Computed values

Calculations on a (110)-oriented film of YPtPdIn (~12 Å thick, outermost In replaced by Cd) with hybrid DFT (HSE06) yield a vacuum work function of 3.58 eV. With r²SCAN50, we obtain for monoclinic InBiO₄ in P2/c a theoretical HOMO-LUMO gap of 4.087 eV. Calculations on the point defect Al_Sn in cubic FrSnBr₃ in Pm3̄m (25% Al substitution) with TASK (remark: doubtful) yield a net spin magnetisation per cell of 0.478 μ_B and a maximum spin magnetic moment on a single atom of 0.122 μ_B. With DFT (r2SCAN), we obtain for a monoclinic Al₃BNP₃(010) slab in Cm (slab thickness = 8.7 Å) an E_vac − E_VBM of 5.36 eV. With DFT (PBEsol), we obtain for Y5Sc4Rh4 in I4/m a compression modulus of 80 GPa. Calculations on a rhombohedral Pd₂Te₃(112̄0) slab in R3̄ (slab thickness = 10.6 Å) with r²SCAN+D3(BJ)+SOC (remark: doubtful: it includes the strain energy of another functional's geometry) yield an E_surf of 0.62 J/m². Calculations on rhombohedral HgGeO₃ in R3̄c with DFT (r2SCAN) yield a formation energy per atom of -1.13 eV/atom. Calculations on a tetragonal yttrium tetraboride(101) slab in P4/mbm (slab thickness = 5.2 Å) with DFT (PBEsol) yield a density of states within about 0.2 eV of the Fermi energy of 0.303 states/eV per atom. With PET-OMat-S (machine-learned potential), we obtain for Pb substituting for Ga in Na3GaF6 in R-3 (1 in 4) a ΔE_sub of 3.35 eV. With DFT (PBEsol), we obtain for the neutral point defect Fe_Al in cubic MnFeAl₂ in Fm3̄m (simulation box of 32 atoms) a density of states within about 0.4 eV of the Fermi energy of 1.006 states/eV per atom, a near-EF spin polarization of -61.13 % and a maximum spin magnetic moment on a single atom of 2.077 μ_B. Calculations on tetragonal Cs₄SnPb₃Br₁₂ in I4/m with hybrid DFT (HSE06) yield a theoretical band gap of 2.13 eV. With rVV10, we obtain for a 2D sheet of monoclinic ZrSnS₄ in C2/m (1L) a theoretical lowest direct band-gap energy E_dir of 1.610 eV. Calculations on Bi substituting for Sn in Au8Sn in I4/mmm (1 in 8) with DFT (r2SCAN) yield a lattice parameter along the a axis of 8.935 Å, a lattice constant c of 4.104 Å, an average distance from the impurity site to the 12 nearest atoms of 3.034 Å and an atomic volume change ΔΩ/Ω0 of 0.506 %. Calculations on an orthorhombic diiron phosphide(001) slab in Pnma (slab thickness = 12.9 Å) with DFT (PBEsol) yield a magnetization M of 0.75 Bohr magnetons per atom. Calculations on the point defect Co_Zn (site 4 of 7) in rhombohedral ordered Mg₀.₁₂₅Zn₀.₈₇₅O in R3m (1 in every 21 substituted) with DFT (r2SCAN) yield a lattice parameter along the a axis of 3.221 Å, a lattice constant c of 63.02 Å, an average distance from the impurity site to the 4 nearest atoms of 1.975 Å and an atomic volume change ΔΩ/Ω0 of -0.013 %. Calculations on the neutral point defect V_P (site 6 of 8) in triclinic ordered In₀.₁₂₅Ga₀.₇₅Al₀.₁₂₅P in P1 (32-atom supercell, referenced to the pure elements) with DFT (PBEsol) yield an E_f of 1.89 eV.